BiSbSeTe2 (R-3m), sheet, 1 layer by PBEsol+D3 => calculated smallest direct gap 1.010 eV